compound & space group & case & lab value & method & remark & result \\
\hline
ScGaO3 & R32 & - & - & DFT (PBE) & without LO-TO splitting & highest optical phonon frequency at Γ 627 cm-1 \\
SnGe3C4 & R-3m & - & - & DFT-LDA & doubtful: it includes the strain energy of another functional's geometry & relative energy vs. Pm ordering 22.83 meV atom⁻¹ \\
SnSb$_2$Te$_4$ & - & atomically thin sheet, strained +1% along both in-plane axes & - & HSE06@PBE & - & CBM depth below vacuum 4.17 eV \\
Mg$_2$O$_8$SSe & Amm2, no. 38 & - & - & DFT (PBEsol) & - & formation energy -1.74 eV per atom \\
Sn$_2$NaAs$_2$ & R-3m & uniaxial strain ∥ [1-100]: +2.4%, transverse dimensions constant & - & PET-OMAD-S (machine-learned potential) & - & strain energy per atom 3.390 meV atom⁻¹; σ$_{uniaxial}$ (tensile > 0) 1.702 GPa \\
Y2Zn17 & R-3m & +2.4% uniaxial strain along [0001] & - & DFT (PBEsol) & - & density of states N(E) averaged over approximately E$_F$ ± 0.4 eV 0.237 states/eV per atom; strain energy per atom 4.213 meV atom⁻¹; σ$_{uniaxial}$ (tensile > 0) 3.764 GPa \\
Pb$_4$HfGe$_5$ & I-4 & - & - & DFT (PBEsol) & - & formation energy 0.36 eV per atom \\
ZnS & P6$_3$mc & - & ZnS (zinc blende, F-43m): band gap = 3.68 eV (direct, bulk) & HSE06@PBE & - & theoretical energy gap 3.40 eV \\
K4PCl & P-6m2 & - & - & DFT (PBE) & - & lowest Γ-point phonon frequency excluding acoustic modes (imaginary reported as negative) 12.24 cm-1 \\
Al$_2$Ga$_3$InP$_6$ & P3m1 & - & - & MACE-MPA-0 (machine-learned potential) & without LO-TO splitting & highest optical phonon frequency at Γ 432 cm-1 \\
beta-Sn3N4 & P63/m & - & Sn3N4 (γ, spinel, Fd-3m): shear modulus = 64 GPa (nanoindentation) & PET-OMat-S (machine-learned potential) & - & G$_{VRH}$ 28.42 GPa; VRH-averaged elastic modulus E 78.48 GPa; elastic modulus C$_{11}$ 146.9 GPa; elastic modulus C$_{12}$ 100.4 GPa; elastic modulus C$_{13}$ 64.48 GPa; elastic modulus C$_{33}$ 240.4 GPa \\
Hg$_3$AsSe$_4$I & P6$_3$mc & +1.12% shear deformation between [1-100] and [11-20] & - & HSE06@PBE & - & theoretical minimum direct band gap 2.000 eV \\
NiPtSi$_2$ & Pmn2$_1$ & - & - & DFT (PBEsol) & - & formation energy -0.65 eV per atom \\
ZnCdSc4O8 & F-43m & - & - & r2SCAN meta-GGA & - & density 4.582 g/cm3; mean NN distance 2.087 angstrom; length of lattice vector a 8.896 angstrom; Sc-site bond length averaged over the 6 nearest neighbours 2.122 angstrom \\
NiPdPtFe$_3$ & Amm2 & under uniaxial strain of +1.6% in the [100] direction & - & DFT (PBE) & - & magnetic moment per atom 1.67 μB/atom \\
GeSnO4 & F-43m & - & - & r2SCAN meta-GGA & - & G$_{VRH}$ 20.97 GPa; VRH-averaged elastic modulus E 58.93 GPa; elastic modulus C$_{11}$ 117.0 GPa; elastic modulus C$_{12}$ 96.45 GPa; elastic modulus C$_{44}$ 33.71 GPa \\
Na$_4$H$_3$F & P4/mmm & +2.25% shear deformation between [110] and [001] & - & BLYP+D3(BJ) & - & lowest Γ-point phonon frequency excluding acoustic modes (imaginary reported as negative) 112.5 cm-1 \\
AlGa$_2$ScIn$_2$N$_6$ & Cm & under uniaxial strain of +1% in the [001] direction & - & DFT (PBEsol) & - & theoretical energy gap 1.29 eV \\
Al$_2$PSb & R3m & (0001) biaxial strain, ε = -2% & - & DFT (PBEsol) & - & theoretical energy gap 0.16 eV \\
SnSi5C3Ge3 & Cm & - & - & SevenNet-0 (machine-learned potential) & - & volume per atom 15.8 Å³/atom \\
AlGa$_3$N$_4$ & Pm & under uniaxial strain of +1.2% in the [010] direction & Al0.25Ga0.75N (alloy, amorphous): optical gap = 4.1 eV (film, from transmission cutoff near 300 nm, UV-visible transmission) & HSE06@PBE & - & theoretical energy gap 3.68 eV \\
TiCu$_4$S$_4$ & I-42m & - & - & optB88-vdW & doubtful: it includes the strain energy of another functional's geometry & formation energy -0.73 eV per atom \\
Ge$_9$Si & I-4m2 & +2.25% shear deformation between [001] and [110] & - & HSE06 hybrid DFT & doubtful: the step to a band edge, which was taken from another method's bands, may not hold here & theoretical energy gap 0.84 eV \\
cubic GaAs & - & - & electron mass = 0.067 m_e (zinc blende, 0 K) & PBEsol+D3(BJ) & - & m$_e$* 0.02 m₀ \\